Relaxed structures from a DFT study of interstitial H near the interface of amorphous Al2O3 on ZnO(11-20)

They can include metastable forms and reference structures, such as a clean host or a free molecule. Learned potentials proposed many of the starting structures, and made any amorphous part.

A periodic cell (Al50HO139Zn64, net moment 1 μB), relaxed in r2SCAN:
254
Lattice="11.2082 0 0 0 10.4233 0 0 0 24.4161" pbc="T T T"
Zn 7.502 2.725 0.244
O 3.918 7.178 0.5
O 9.688 1.751 0.585
O 7.532 4.652 0.646
Zn 3.808 5.181 0.613
O 7.555 10.078 0.563
Zn 9.548 10.222 0.589
O 1.854 4.63 0.746
O 3.775 2.095 0.841
Zn 1.861 2.639 0.798
O 9.461 7.296 0.837
Zn 1.972 7.928 0.762
Zn 7.63 7.957 0.793
O 1.977 9.833 0.778
Zn 3.722 0.089 0.932
Zn 9.29 5.268 0.951
O 6.726 2.11 2.153
Zn 6.629 5.224 2.221
Zn 4.815 7.824 2.235
Zn 6.726 0.152 2.277
Zn 10.346 2.536 2.255
O 4.723 4.664 2.267
O 6.669 7.22 2.312
O 4.875 9.815 2.316
O 10.378 9.787 2.333
Zn 1.028 10.414 2.342
O 1.037 1.977 2.385
Zn 4.88 2.701 2.388
O 10.403 4.533 2.358
O 1.12 7.195 2.419
Zn 10.48 7.833 2.422
Zn 1.03 5.244 2.464
Zn 7.617 2.635 3.828
O 3.909 1.976 3.932
O 9.474 1.976 3.924
O 7.585 4.606 3.875
Zn 3.871 5.24 3.941
O 3.905 7.216 3.88
Zn 7.629 7.825 3.9
O 7.614 9.809 3.865
Zn 3.906 10.417 3.944
Zn 9.482 0 3.956
Zn 2.03 2.58 3.978
O 2.024 4.559 3.989
Zn 9.458 5.177 3.989
O 9.487 7.159 3.982
Zn 2.046 7.849 4.01
O 2.03 9.818 3.966
O 6.718 1.973 5.485
Zn 10.435 2.572 5.537
O 4.819 4.571 5.537
Zn 6.691 5.182 5.511
O 6.691 7.161 5.499
Zn 4.836 7.803 5.518
O 4.851 9.778 5.543
Zn 6.714 10.42 5.506
O 1.097 1.955 5.596
Zn 4.846 2.593 5.551
O 10.437 4.551 5.576
Zn 1.095 5.177 5.614
O 1.111 7.159 5.609
Zn 10.453 7.789 5.567
O 10.432 9.767 5.564
Zn 1.091 10.403 5.585
Zn 7.655 7.78 7.045
Zn 7.67 2.568 7.099
O 7.652 4.545 7.116
O 7.654 9.752 7.123
O 3.924 1.941 7.166
O 9.53 1.923 7.179
Zn 2.051 2.557 7.207
O 2.05 4.533 7.213
Zn 3.909 5.176 7.171
Zn 9.524 5.155 7.211
O 9.521 7.145 7.2
O 3.947 7.154 7.162
Zn 2.086 7.777 7.198
O 2.043 9.753 7.19
Zn 3.91 10.387 7.152
Zn 9.528 10.371 7.21
Zn 6.72 5.137 8.727
O 6.733 7.126 8.725
Zn 10.609 7.746 8.716
Zn 6.71 10.414 8.717
O 6.752 1.952 8.754
Zn 10.482 2.519 8.785
Zn 4.876 2.57 8.761
O 4.847 4.548 8.803
O 10.463 4.497 8.823
O 1.214 7.088 8.845
Zn 4.862 7.776 8.784
O 4.864 9.747 8.764
O 10.463 9.714 8.842
Zn 1.123 10.376 8.81
O 1.153 1.928 8.863
Zn 1.131 5.102 8.851
Zn 8.037 7.914 9.835
Zn 7.729 2.513 10.346
O 7.655 4.514 10.333
O 9.648 7.051 10.338
O 7.725 9.735 10.294
Zn 3.893 10.372 10.347
O 3.985 1.928 10.389
O 9.592 1.852 10.439
Zn 3.914 5.133 10.416
O 3.989 7.118 10.439
O 2.042 9.697 10.405
Zn 2.111 2.527 10.481
O 2.048 4.52 10.496
Zn 9.549 5.05 10.477
Zn 2.102 7.732 10.457
Zn 9.628 10.301 10.547
H 7.055 7.355 11.739
O 4.916 9.737 11.927
O 6.786 1.81 12.013
Zn 10.647 2.357 12.01
Zn 6.775 4.978 12.016
Zn 10.454 7.6 12.035
Zn 6.809 10.201 12.002
Zn 4.874 2.467 12.055
O 10.521 4.325 12.076
O 4.875 4.501 12.093
Zn 4.733 7.785 12.121
Zn 1.191 10.22 12.137
O 1.312 1.768 12.155
Zn 1.149 5.077 12.199
O 1.197 7.138 12.225
O 10.505 9.579 12.219
O 6.616 7.006 12.531
O 8.003 4.084 13.142
O 9.187 6.462 13.118
O 8.036 9.24 13.151
O 2.657 9.382 13.215
O 9.285 1.502 13.418
O 3.728 1.605 13.389
Al 7.733 2.402 13.419
O 2.433 4.171 13.413
O 3.693 6.763 13.438
Al 4.135 10.318 13.522
Al 9.649 4.789 13.638
Al 3.981 5.009 13.596
Al 2.225 7.743 13.595
Al 2.168 2.385 13.772
Al 8.001 7.593 13.77
Al 9.535 9.956 13.895
O 0.547 2.847 14.369
O 0.159 5.535 14.363
O 5.492 9.956 14.495
O 11.041 0.219 14.632
O 6.747 1.989 14.81
O 9.739 8.244 14.82
Al 10.364 1.93 14.857
O 4.893 4.232 14.872
O 9.503 3.69 15.095
O 1.251 8.124 15.072
Al 11.053 7.057 15.152
Al 1.253 4.338 15.304
Al 6.745 0.265 15.399
O 7.451 7.278 15.416
O 8.509 10.392 15.512
O 2.392 0.367 15.709
O 2.697 5.543 15.746
Al 0.955 9.856 15.731
O 2.499 2.977 15.77
Al 6.137 3.212 15.953
Al 3.752 4.152 16.276
O 6.851 4.836 16.278
O 4.918 7.715 16.339
Al 8.882 7.706 16.395
Al 6.206 6.477 16.488
O 10.121 1.8 16.621
O 10.269 6.634 16.668
Al 9.96 3.556 16.802
Al 3.138 1.503 16.855
O 4.632 2.688 16.942
O 0.349 4.355 16.896
Al 3.4 6.752 16.999
O 6.304 0.074 17.086
Al 9.411 0.169 17.091
O 11.054 9.709 17.211
O 7.262 2.727 17.352
O 4.564 5.4 17.463
Al 4.991 9.129 17.628
O 1.695 6.843 17.745
O 8.675 8.807 17.718
O 3.893 0.064 17.847
Al 7.42 4.534 17.926
Al 0.167 5.909 18.007
O 7.203 6.594 18.008
Al 6.999 1.256 18.247
O 9.184 4.425 18.162
O 2.12 1.616 18.422
O 3.854 7.894 18.435
O 8.652 0.738 18.63
O 2.766 4.178 18.836
Al 7.544 8.1 18.904
Al 11.069 9.031 18.875
Al 4.493 4.503 19.036
Al 1.303 3.067 19.095
O 10.651 7.307 19.14
Al 2.798 0.163 19.201
O 6.246 4.169 19.237
Al 2.333 7.68 19.169
O 6.101 9.11 19.155
O 1.598 9.267 19.312
O 10.847 2.397 19.377
O 0.377 4.76 19.428
Al 9.948 3.954 19.768
O 6.255 1.484 19.926
Al 9.66 1.268 20.093
O 10.357 9.953 20.206
O 8.616 2.781 20.311
Al 6.945 3.137 20.541
O 2.154 6.657 20.498
O 8.123 7.737 20.513
Al 5.69 10.268 20.456
Al 2.298 4.825 20.668
Al 9.766 6.961 20.666
O 3.885 10.323 20.657
O 4.166 4.75 20.773
O 1.773 3.05 20.857
O 9.443 5.231 20.923
O 6.846 4.395 21.812
O 11.011 7.628 21.775
O 6.625 9.665 21.83
O 1.358 0.189 22.027
O 10.122 1.191 21.973
Al 10.859 9.948 21.967
Al 5.254 5.098 22.104
O 5.43 6.858 22.135
Al 7.078 7.795 22.123
Al 1.631 1.995 22.203
Al 1.578 7.097 22.159
Al 3.109 10.13 22.346
O 1.806 5.273 22.363
Al 8.616 4.949 22.537
O 2.902 8.289 22.531
O 3.277 1.595 22.723
O 8.458 6.804 22.79
O 8.748 3.291 23.099
Al 10.101 2.285 23.372
Al 4.553 7.939 23.4
O 10.156 9.23 23.443
O 0.654 2.817 23.482
O 4.595 4.185 23.494
O 6.105 1.59 23.603
O 10.273 5.317 23.596
Al 10.214 7.367 23.558
O 4.496 9.825 23.561
Al 6.342 10.181 23.594
Al 4.536 2.41 23.666
Al 0.816 5.054 23.766
O 6.365 8.264 23.801
O 0.855 6.981 23.918

A periodic cell (Al50HO139Zn64, net moment 1 μB), relaxed in r2SCAN:
254
Lattice="11.2082 0 0 0 10.4233 0 0 0 24.4161" pbc="T T T"
Zn 7.527 2.709 0.257
O 3.922 7.169 0.506
O 9.638 1.748 0.585
Zn 3.804 5.172 0.632
O 7.55 10.071 0.585
Zn 9.538 10.214 0.602
O 7.533 4.638 0.652
O 3.764 2.09 0.844
Zn 1.846 2.631 0.797
O 1.846 4.633 0.76
O 9.451 7.3 0.846
Zn 1.981 7.926 0.79
Zn 7.616 7.96 0.836
O 1.974 9.83 0.768
Zn 3.717 0.086 0.941
Zn 9.283 5.273 0.962
O 6.706 2.095 2.161
Zn 6.621 5.198 2.23
Zn 6.708 0.14 2.293
Zn 10.321 2.518 2.259
O 4.714 4.647 2.281
O 6.659 7.194 2.34
Zn 4.808 7.802 2.26
O 4.863 9.791 2.315
O 10.368 9.771 2.336
Zn 1.016 10.399 2.335
O 1.011 1.961 2.375
Zn 4.864 2.685 2.4
O 10.386 4.516 2.363
O 1.105 7.177 2.421
Zn 10.463 7.818 2.446
Zn 1.01 5.226 2.483
Zn 7.586 2.607 3.845
O 3.88 1.946 3.928
O 9.441 1.941 3.915
O 7.56 4.577 3.891
O 3.885 7.186 3.89
O 7.595 9.764 3.856
Zn 3.878 10.387 3.935
Zn 2.004 2.551 3.969
O 2.005 4.529 3.996
Zn 9.432 5.147 3.998
Zn 3.853 5.211 3.956
O 9.462 7.126 3.989
Zn 2.026 7.817 4.026
Zn 7.598 7.781 3.959
O 2.006 9.786 3.956
Zn 9.456 10.389 3.96
O 6.678 1.918 5.486
Zn 10.393 2.527 5.533
O 4.793 4.528 5.547
Zn 6.662 5.151 5.529
Zn 4.811 7.756 5.544
O 4.816 9.731 5.523
Zn 6.68 10.361 5.487
O 1.054 1.911 5.567
Zn 4.812 2.551 5.555
O 10.404 4.504 5.58
Zn 1.059 5.14 5.613
O 1.071 7.117 5.603
O 6.672 7.125 5.569
Zn 10.409 7.74 5.596
O 10.399 9.719 5.563
Zn 1.049 10.36 5.569
Zn 7.622 2.503 7.107
O 7.618 4.475 7.123
O 7.645 9.674 7.072
Zn 3.831 10.338 7.108
O 3.866 1.893 7.157
O 9.481 1.861 7.163
Zn 1.998 2.521 7.169
O 2.004 4.494 7.216
Zn 3.871 5.12 7.18
Zn 9.486 5.096 7.216
O 3.883 7.095 7.16
O 9.487 7.076 7.214
Zn 2.017 7.721 7.214
Zn 7.618 7.699 7.186
O 1.974 9.697 7.179
Zn 9.503 10.307 7.214
Zn 6.641 10.307 8.595
Zn 6.673 5.057 8.727
O 4.8 9.684 8.672
O 6.697 1.839 8.752
O 1.084 1.862 8.804
Zn 4.83 2.477 8.758
Zn 10.412 2.454 8.771
O 10.428 4.431 8.829
O 4.806 4.45 8.798
Zn 1.078 5.093 8.837
O 6.692 7.035 8.823
Zn 4.832 7.716 8.771
Zn 10.442 7.699 8.797
Zn 1.072 10.304 8.809
O 1.099 7.075 8.859
O 10.401 9.675 8.879
O 7.64 9.526 10.197
Zn 2.1 2.513 10.323
O 7.64 4.406 10.316
O 9.48 1.759 10.406
O 3.957 1.87 10.429
Zn 7.619 2.418 10.361
Zn 3.899 5.064 10.416
O 3.933 7.028 10.396
O 9.562 7.002 10.432
Zn 7.673 7.507 10.427
Zn 2.101 7.708 10.402
O 2.068 9.676 10.392
Zn 3.954 10.296 10.37
O 2.011 4.491 10.473
Zn 9.519 5.003 10.468
Zn 9.509 10.206 10.562
H 6.803 9.592 10.75
O 5.316 9.486 11.478
Zn 10.524 2.363 11.909
O 1.201 1.785 11.986
Zn 6.79 5.013 11.983
Zn 10.485 7.606 12.044
Zn 4.908 7.682 11.992
O 6.755 1.808 12.127
Zn 4.845 2.443 12.087
O 10.531 4.329 12.083
O 4.894 4.468 12.098
Zn 1.204 10.204 12.078
Zn 1.142 5.149 12.164
O 6.78 6.984 12.242
O 1.245 7.188 12.237
O 10.502 9.593 12.215
Zn 6.436 10.317 12.728
O 8.04 4.146 13.142
O 8.028 9.281 13.208
O 2.754 9.449 13.203
O 2.467 4.231 13.329
O 9.29 6.535 13.254
O 9.328 1.531 13.432
O 3.59 1.683 13.441
Al 2.046 2.515 13.391
Al 7.788 2.469 13.445
O 3.807 6.792 13.403
Al 2.349 7.778 13.549
Al 4.023 5.027 13.6
Al 7.876 7.547 13.558
Al 9.698 4.83 13.654
Al 9.593 9.967 13.896
Al 3.698 0.116 14.227
O 0.658 2.86 14.388
O 0.239 5.523 14.364
O 5.419 10.193 14.471
O 11.149 0.285 14.611
Al 10.438 1.972 14.846
O 9.977 8.396 14.843
O 6.83 2.035 14.852
O 4.898 4.199 14.881
O 9.554 3.691 15.075
Al 11.153 7.074 15.113
O 1.396 8.133 15.066
O 7.53 7.372 15.324
Al 1.295 4.326 15.378
Al 6.788 0.336 15.459
O 8.542 10.403 15.536
O 2.594 0.288 15.676
O 2.757 5.552 15.699
Al 0.998 9.836 15.707
Al 6.172 3.262 15.961
O 2.444 3.034 16.093
Al 3.784 4.153 16.314
O 6.865 4.902 16.263
O 4.972 7.751 16.339
Al 8.995 7.85 16.261
Al 6.326 6.581 16.422
O 10.156 1.828 16.609
O 10.31 6.697 16.621
Al 9.937 3.582 16.807
O 4.704 2.659 16.932
O 0.306 4.404 16.895
Al 3.173 1.575 16.966
Al 3.434 6.743 16.988
O 6.313 0.109 17.111
Al 9.462 0.21 17.105
O 11.137 9.763 17.21
O 7.303 2.791 17.361
O 4.535 5.379 17.501
O 1.723 6.823 17.733
O 8.735 8.828 17.687
Al 5.013 9.128 17.689
O 3.905 0.068 17.884
Al 7.415 4.627 17.94
Al 0.156 5.928 17.99
O 7.195 6.63 18.006
O 9.181 4.478 18.166
Al 7.025 1.316 18.259
O 3.875 7.886 18.432
O 2.128 1.591 18.494
O 8.67 0.764 18.626
O 2.784 4.16 18.923
Al 7.604 8.126 18.884
Al 11.103 9.038 18.868
Al 1.311 3.076 19.134
Al 4.5 4.538 19.09
O 10.67 7.319 19.129
Al 2.351 7.647 19.167
O 6.144 9.123 19.166
Al 2.817 0.138 19.255
O 6.258 4.203 19.254
O 1.628 9.238 19.324
O 10.85 2.411 19.364
O 0.38 4.772 19.417
Al 9.959 3.977 19.762
O 6.276 1.508 19.934
Al 9.68 1.283 20.102
O 10.381 9.966 20.183
O 8.631 2.799 20.307
O 2.175 6.645 20.511
O 8.156 7.757 20.502
Al 5.73 10.284 20.473
Al 6.966 3.167 20.553
Al 2.321 4.814 20.716
Al 9.791 6.977 20.667
O 3.925 10.31 20.679
O 4.187 4.754 20.829
O 1.741 3.058 20.904
O 9.467 5.249 20.927
O 6.873 4.414 21.829
O 11.035 7.673 21.767
O 6.656 9.673 21.844
O 1.377 0.167 22.014
O 10.132 1.178 21.967
Al 10.872 9.924 21.957
Al 5.284 5.104 22.147
O 5.453 6.865 22.142
Al 7.099 7.806 22.128
Al 1.632 1.971 22.226
Al 1.595 7.114 22.165
O 1.813 5.29 22.395
Al 3.13 10.123 22.364
Al 8.647 4.958 22.542
O 2.926 8.286 22.537
O 3.291 1.585 22.724
O 8.485 6.819 22.78
O 8.777 3.298 23.089
Al 10.104 2.265 23.375
Al 4.571 7.936 23.415
O 10.149 9.24 23.444
O 0.656 2.75 23.514
O 4.614 4.181 23.521
O 6.115 1.588 23.61
O 10.281 5.333 23.609
Al 10.207 7.387 23.572
O 4.512 9.821 23.576
Al 6.354 10.18 23.612
Al 4.545 2.405 23.679
Al 0.822 5.114 23.8
O 6.383 8.26 23.81
O 0.853 7.012 23.923

A periodic cell (Al50HO139Zn64, charge +1), relaxed in r2SCAN:
254
Lattice="11.2082 0 0 0 10.4233 0 0 0 24.4161" pbc="T T T"
Zn 7.512 2.718 0.248
O 3.932 7.175 0.513
O 9.683 1.748 0.589
Zn 3.818 5.175 0.614
O 7.558 10.067 0.592
Zn 9.55 10.216 0.591
O 7.541 4.622 0.705
Zn 1.857 2.632 0.795
O 1.859 4.63 0.755
O 9.462 7.292 0.843
Zn 1.979 7.923 0.767
Zn 7.627 7.945 0.813
O 1.991 9.824 0.809
Zn 3.736 0.087 0.932
O 3.775 2.095 0.85
Zn 9.299 5.259 0.939
O 6.717 2.095 2.197
Zn 4.816 7.818 2.246
Zn 6.724 0.14 2.297
Zn 10.338 2.534 2.257
O 4.72 4.662 2.285
Zn 6.627 5.22 2.252
O 4.872 9.808 2.336
O 10.377 9.782 2.347
Zn 1.026 10.412 2.35
O 1.032 1.977 2.393
Zn 4.876 2.696 2.396
O 10.401 4.53 2.373
O 1.117 7.191 2.434
O 6.673 7.217 2.354
Zn 10.473 7.826 2.429
Zn 1.029 5.239 2.464
O 9.469 1.975 3.938
Zn 7.608 2.634 3.853
O 7.578 4.605 3.918
Zn 3.864 5.239 3.948
O 3.904 7.216 3.904
O 7.608 9.8 3.902
Zn 3.902 10.415 3.95
O 3.902 1.975 3.952
Zn 2.023 2.58 3.981
O 2.017 4.559 4.005
Zn 9.452 5.178 3.991
O 9.48 7.16 4.001
Zn 2.039 7.846 4.021
Zn 7.617 7.815 3.956
O 2.026 9.816 3.986
Zn 9.473 10.422 3.954
O 6.713 1.962 5.524
Zn 10.428 2.579 5.542
Zn 6.682 5.202 5.538
Zn 4.83 7.804 5.538
Zn 6.712 10.405 5.534
O 1.088 1.957 5.608
Zn 4.844 2.593 5.559
O 4.815 4.572 5.553
O 10.424 4.554 5.592
Zn 1.081 5.183 5.616
O 1.094 7.162 5.623
O 6.694 7.181 5.592
Zn 10.431 7.785 5.595
O 4.843 9.781 5.564
O 10.416 9.767 5.577
Zn 1.073 10.405 5.584
Zn 7.666 2.577 7.123
O 7.643 4.548 7.138
Zn 3.861 10.386 7.142
O 3.913 1.94 7.178
O 9.525 1.933 7.196
Zn 2.038 2.565 7.215
O 2.031 4.54 7.223
Zn 3.889 5.18 7.171
Zn 9.515 5.161 7.224
O 9.505 7.145 7.224
O 3.909 7.157 7.17
Zn 2.037 7.77 7.231
Zn 7.633 7.759 7.199
O 2.007 9.749 7.199
O 7.645 9.752 7.181
Zn 9.526 10.387 7.204
Zn 6.579 0.025 8.68
Zn 6.712 5.138 8.746
O 6.743 1.947 8.784
Zn 10.481 2.522 8.804
Zn 4.862 2.583 8.766
O 4.837 4.55 8.794
O 10.457 4.496 8.83
Zn 4.853 7.745 8.783
Zn 10.484 7.728 8.815
O 4.806 9.725 8.758
Zn 1.095 10.365 8.82
O 1.147 1.921 8.869
Zn 1.116 5.124 8.859
O 1.135 7.11 8.872
O 6.726 7.122 8.864
O 10.426 9.721 8.867
H 8.363 9.344 9.265
O 7.877 9.566 10.081
O 7.673 4.478 10.318
O 3.995 1.925 10.394
Zn 7.737 2.495 10.379
Zn 3.91 5.125 10.42
O 9.564 7.047 10.419
O 3.95 7.104 10.414
O 2.03 9.701 10.405
Zn 3.874 10.372 10.359
O 9.604 1.839 10.461
Zn 2.117 2.529 10.483
O 2.047 4.516 10.48
Zn 9.56 5.046 10.494
Zn 7.67 7.552 10.523
Zn 2.084 7.736 10.464
Zn 9.733 10.318 10.65
O 4.915 9.711 11.895
Zn 10.675 2.379 12.038
Zn 6.809 5.05 11.999
Zn 4.857 7.72 12.04
O 6.815 1.791 12.051
Zn 4.898 2.483 12.056
O 10.547 4.341 12.079
O 4.914 4.497 12.065
Zn 10.486 7.572 12.073
O 1.336 1.773 12.153
Zn 1.178 5.075 12.212
O 6.721 7.048 12.239
O 1.234 7.13 12.235
O 10.58 9.56 12.237
Zn 1.237 10.233 12.168
Zn 6.687 10.257 12.443
O 8.036 4.117 13.108
O 8.137 9.215 13.073
O 9.227 6.482 13.175
O 2.683 9.373 13.216
O 9.327 1.512 13.41
O 3.754 1.598 13.378
Al 7.793 2.445 13.432
O 2.489 4.163 13.37
O 3.77 6.766 13.405
Al 4.135 10.313 13.511
Al 4.026 5.009 13.573
Al 7.876 7.534 13.574
Al 2.293 7.722 13.592
Al 9.683 4.81 13.652
Al 2.203 2.401 13.778
Al 9.613 9.918 13.913
O 0.572 2.872 14.35
O 5.656 10.036 14.325
O 0.205 5.54 14.359
O 11.115 0.245 14.621
O 6.806 2.025 14.819
O 9.904 8.308 14.835
Al 10.405 1.934 14.853
O 4.923 4.228 14.854
O 9.517 3.689 15.083
O 1.357 8.11 15.092
Al 11.136 7.065 15.17
Al 1.268 4.342 15.317
O 7.485 7.323 15.307
Al 6.811 0.315 15.412
O 8.555 10.386 15.486
O 2.474 0.351 15.687
O 2.521 2.975 15.75
O 2.719 5.542 15.718
Al 1.014 9.852 15.724
Al 6.166 3.24 15.952
Al 3.777 4.153 16.257
O 6.88 4.868 16.251
O 4.948 7.741 16.313
Al 8.935 7.757 16.286
Al 6.266 6.526 16.424
O 10.135 1.803 16.61
O 10.282 6.636 16.648
Al 9.96 3.56 16.799
Al 3.175 1.502 16.856
O 4.657 2.684 16.917
O 0.356 4.352 16.891
Al 3.421 6.748 16.982
O 6.313 0.095 17.061
Al 9.449 0.164 17.089
O 11.105 9.728 17.21
O 7.282 2.756 17.352
O 4.566 5.392 17.447
Al 5.011 9.121 17.645
O 1.715 6.836 17.735
O 8.696 8.813 17.655
O 3.923 0.064 17.858
Al 7.432 4.59 17.917
Al 0.171 5.915 18
O 7.21 6.616 17.973
Al 7.019 1.276 18.238
O 9.196 4.444 18.156
O 2.142 1.616 18.412
O 3.883 7.878 18.422
O 8.667 0.736 18.618
O 2.782 4.175 18.844
Al 7.587 8.112 18.871
Al 11.112 9.04 18.872
Al 4.505 4.523 19.034
Al 1.32 3.068 19.093
O 10.672 7.319 19.128
O 6.139 9.125 19.14
Al 2.823 0.169 19.207
O 6.263 4.197 19.227
Al 2.359 7.669 19.161
O 1.637 9.262 19.314
O 10.86 2.4 19.362
O 0.392 4.764 19.42
Al 9.965 3.96 19.757
O 6.274 1.496 19.916
Al 9.678 1.272 20.086
O 10.383 9.96 20.195
O 8.634 2.787 20.306
Al 6.962 3.153 20.521
O 2.173 6.656 20.497
O 8.144 7.743 20.493
Al 5.719 10.276 20.452
Al 2.312 4.821 20.67
Al 9.788 6.971 20.654
O 3.913 10.325 20.66
O 4.181 4.75 20.777
O 1.779 3.046 20.86
O 9.465 5.24 20.913
O 6.864 4.397 21.807
O 11.026 7.641 21.773
O 6.639 9.666 21.835
O 1.375 0.182 22.029
O 10.133 1.189 21.972
Al 10.873 9.942 21.964
Al 5.271 5.096 22.106
O 5.446 6.858 22.14
Al 7.093 7.796 22.114
Al 1.643 1.989 22.205
Al 1.594 7.101 22.155
Al 3.129 10.127 22.344
O 1.819 5.276 22.366
Al 8.636 4.951 22.513
O 2.921 8.287 22.539
O 3.292 1.592 22.729
O 8.471 6.804 22.782
O 8.765 3.304 23.111
Al 10.109 2.281 23.372
Al 4.568 7.935 23.406
O 10.164 9.231 23.447
O 0.665 2.801 23.493
O 4.615 4.184 23.503
O 6.118 1.585 23.634
O 10.286 5.324 23.598
Al 10.22 7.369 23.557
O 4.51 9.822 23.574
Al 6.356 10.174 23.606
Al 4.548 2.408 23.675
Al 0.83 5.067 23.77
O 6.382 8.259 23.807
O 0.865 6.986 23.921
